First-principles data

Task: estimate the LDA result for CuAu-ordered Al0.5Ga0.5As ([100] axis strained by +1%, remaining dimensions unchanged).
Answer: ΔE vs. the undeformed cell 0.932 meV per atom and uniaxial stress (tension positive) 1.379 GPa

Q: What does SevenNet-0 (machine-learned potential) give for Ti3MoSi2C6 in C2 (biaxially strained by +2% in the (001) plane)?
A: The ΔE vs. the undeformed cell is 4.855 meV per atom and the mean in-plane stress σ_∥ (positive = tensile) is 3.124 GPa.